Calculated properties

## amorphous InGaZnO₄ (a-InGaZnO₄), Zn atom (bonded to 4 O; 3.29 Å from the defect) at an O vacancy (charge 0; the missing O was bonded to 2 In and 2 Ga; nearest metals In at 1.6 Å, Ga at 2.0 Å, Ga at 2.4 Å, In at 2.6 Å and Zn at 2.9 Å)
HSE06 on r²SCAN geometries results
remark: such values missed their lab check; a learned potential made the glass
⁶⁷Zn quadrupolar coupling constant C_Q: -17.2 MHz

## amorphous oxide with a metal composition of In:Ga:Zn = 10:1:1, Zn atom (bonded to 5 O; 2.29 Å from the defect) at interstitial H (charge -1; as a hydroxyl; nearest metals Zn at 2.3 Å, Ga at 2.4 Å, In at 2.6 Å, In at 2.6 Å and In at 2.9 Å)
HSE06 on r²SCAN geometries results
remark: such values missed their lab check; a learned potential made the glass; it may ionize in a larger cell; metals trap two of the electrons, and in HSE06 such forms are almost never as stable as charge +1; includes a lasting rearrangement of the glass
⁶⁷Zn quadrupolar coupling constant C_Q: -29.4 MHz

## amorphous In-Ga-Zn oxide (In:Ga:Zn = 1:3:6), Zn atom (bonded to 5 O; 3.84 Å from the defect) at an O vacancy (charge 0; the missing O was bonded to 4 Zn; nearest metals Zn at 1.6 Å, Zn at 1.7 Å, Zn at 1.8 Å, Zn at 1.9 Å and Zn at 2.7 Å)
LAK on r²SCAN geometries results
remark: such values missed their lab check; a learned potential made the glass
⁶⁷Zn quadrupolar coupling constant C_Q: -23.3 MHz

## non-crystalline In-Zn oxide of metal composition In:Zn = 5:1, Zn atom (bonded to 4 O; 3.73 Å from the defect) at an O vacancy holding two H (charge 0; as two H on metals; the missing O was bonded to 3 In; nearest metals In at 2.0 Å, In at 2.1 Å, In at 2.3 Å, In at 2.8 Å and In at 3.3 Å)
LAK on r²SCAN geometries results
remark: such values missed their lab check; a learned potential made the glass
⁶⁷Zn quadrupolar coupling constant C_Q: -17.4 MHz

## amorphous In-Ga-Zn oxide (In:Ga:Zn = 3:1:1), Zn atom (bonded to 4 O and 1 H; to 4 O without the defect; 1.88 Å from the defect) at an O vacancy holding one H (charge +1; as H on metal; the missing O was bonded to 2 In and 1 Zn; nearest metals In at 1.8 Å, Zn at 1.9 Å, In at 2.1 Å, In at 3.3 Å and Zn at 3.4 Å)
HSE06 on r²SCAN geometries results
remark: such values missed their lab check; a learned potential made the glass; includes a lasting rearrangement of the glass
⁶⁷Zn quadrupolar coupling constant C_Q: 27.8 MHz

## non-crystalline Ga-Zn oxide of metal composition Ga:Zn = 1:5, Zn atom (bonded to 5 O; 3.87 Å from the defect) at an O vacancy (charge +2; the missing O was bonded to 1 Ga and 2 Zn; nearest metals Zn at 2.3 Å, Zn at 2.6 Å, Zn at 2.7 Å, Zn at 2.7 Å and Ga at 3.1 Å)
LAK on r²SCAN geometries results
remark: such values missed their lab check; a learned potential made the glass; includes a lasting rearrangement of the glass
⁶⁷Zn quadrupolar coupling constant C_Q: 16.0 MHz

## non-crystalline In-Zn oxide of metal composition In:Zn = 1:3, Zn atom (bonded to 4 O; 3.63 Å from the defect) at an O vacancy holding one H (charge +1; as H on metal; the missing O was bonded to 3 In and 1 Zn; nearest metals Zn at 2.0 Å, In at 2.1 Å, In at 2.2 Å, In at 2.7 Å and Zn at 2.8 Å)
HSE06 on r²SCAN geometries results
remark: such values missed their lab check; a learned potential made the glass
⁶⁷Zn quadrupolar coupling constant C_Q: 15.9 MHz

## amorphous In-Ga-Zn oxide (In:Ga:Zn = 2:1:1), Zn atom (bonded to 4 O; 3.86 Å from the defect) at an O vacancy holding one H (charge +1; as H on metal; the missing O was bonded to 1 Ga and 2 Zn; nearest metals Ga at 1.9 Å, Zn at 2.0 Å, Zn at 2.8 Å, Zn at 3.0 Å and Zn at 3.3 Å)
LAK on r²SCAN geometries results
remark: such values missed their lab check; a learned potential made the glass
⁶⁷Zn quadrupolar coupling constant C_Q: 25.5 MHz

## amorphous oxide with a metal composition of In:Ga:Zn = 1:1:2, Zn atom (bonded to 4 O; 3.15 Å from the defect) at an O vacancy holding one H (charge +1; as H on metal; the missing O was bonded to 1 In, 1 Ga and 2 Zn; nearest metals Zn at 1.6 Å, In at 2.0 Å, Ga at 2.5 Å, Zn at 3.1 Å and Zn at 3.3 Å)
HSE06 on r²SCAN geometries results
remark: such values missed their lab check; a learned potential made the glass; includes a lasting rearrangement of the glass
⁶⁷Zn quadrupolar coupling constant C_Q: -11.8 MHz

## amorphous oxide with a metal composition of In:Ga:Zn = 3:1:2, Zn atom (bonded to 6 O; to 4 O without the defect; 2.42 Å from the defect) at interstitial H (charge +1; as a hydroxyl; nearest metals Zn at 2.4 Å, In at 2.5 Å, Ga at 2.6 Å, Ga at 2.9 Å and In at 2.9 Å)
LAK on r²SCAN geometries results
remark: such values missed their lab check; a learned potential made the glass; includes a lasting rearrangement of the glass; the sign means little, as η is near 1
⁶⁷Zn quadrupolar coupling constant C_Q: -18.2 MHz

## non-crystalline In-Zn oxide of metal composition In:Zn = 1:1, Zn atom (neighbours O at 1.90, 1.97, 1.99 and 2.20 Å; nearest metal Zn at 2.91 Å; 2.77 Å from the defect) at an O vacancy (charge +2; the missing O was bonded to 2 In and 1 Zn; nearest metals In at 2.0 Å, In at 2.1 Å, Zn at 2.8 Å, Zn at 3.3 Å and Zn at 3.5 Å)
r2SCAN results
remark: such values missed their lab check; a learned potential made the glass
⁶⁷Zn quadrupolar coupling constant C_Q: 19.4 MHz
η (EFG): 0.54

## non-crystalline In-Zn oxide of metal composition In:Zn = 1:5, Zn atom (bonded to 4 O at 1.89 to 2.01 Å), quenched sample no. 2, free of defects
r²SCAN with semicore states results
remark: such values missed their lab check; a learned potential made the glass
⁶⁷Zn quadrupolar coupling constant C_Q: -22.8 MHz

## amorphous oxide with a metal composition of In:Ga:Zn = 1:1:4, Zn atom (bonded to 4 O; 3.64 Å from the defect) at an O vacancy holding one H (charge -1; as H on metal; the missing O was bonded to 1 Ga and 3 Zn; nearest metals Ga at 1.7 Å, Zn at 2.0 Å, Zn at 2.5 Å, Zn at 2.6 Å and Zn at 3.3 Å)
r2SCAN results
remark: such values missed their lab check; a learned potential made the glass; it may ionize in a larger cell; metals trap two of the electrons, and in HSE06 such forms are almost never as stable as charge +1; includes a lasting rearrangement of the glass; the sign means little, as η is near 1
⁶⁷Zn quadrupolar coupling constant C_Q: 11.7 MHz
η (EFG): 0.91

## amorphous In-Ga-Zn oxide (In:Ga:Zn = 5:1:6), Zn atom (bonded to 4 O; 3.53 Å from the defect) at an O vacancy holding two H (charge +2; as one H on metal and a hydroxyl; the missing O was bonded to 2 In and 1 Ga; nearest metals Ga at 1.7 Å, In at 2.1 Å, Zn at 3.2 Å, In at 3.3 Å and Zn at 3.4 Å)
r2SCAN results
remark: such values missed their lab check; a learned potential made the glass
⁶⁷Zn quadrupolar coupling constant C_Q: 18.8 MHz
η (EFG): 0.37

## amorphous oxide with a metal composition of In:Ga:Zn = 1:3:2, Zn atom (bonded to 5 O at 2.01 to 2.19 Å), quenched sample no. 5, free of defects
r²SCAN with semicore states results
remark: such values missed their lab check; a learned potential made the glass
⁶⁷Zn quadrupolar coupling constant C_Q: -19.8 MHz

## amorphous In-Ga-Zn oxide (In:Ga:Zn = 2:1:2), Zn atom (bonded to 4 O; 3.57 Å from the defect) at interstitial H (charge -1; as H on metal; nearest metals Zn at 1.6 Å, In at 2.0 Å, Zn at 2.8 Å, Zn at 3.5 Å and Zn at 3.6 Å)
r2SCAN results
remark: such values missed their lab check; a learned potential made the glass; usually not the lowest form at this charge
⁶⁷Zn quadrupolar coupling constant C_Q: -18.7 MHz
η (EFG): 0.83

## non-crystalline Ga-Zn oxide of metal composition Ga:Zn = 1:2, Zn atom (bonded to 4 O at 1.88 to 2.04 Å), quenched sample no. 1, free of defects
r2SCAN results
remark: such values missed their lab check; a learned potential made the glass
⁶⁷Zn quadrupolar coupling constant C_Q: -23.3 MHz
η (EFG): 0.21

## non-crystalline Ga-Zn oxide of metal composition Ga:Zn = 1:1, Zn atom (bonded to 4 O at 1.94 to 2.18 Å), quenched sample no. 2, free of defects
r2SCAN results
remark: such values missed their lab check; a learned potential made the glass
⁶⁷Zn quadrupolar coupling constant C_Q: 24.9 MHz
η (EFG): 0.51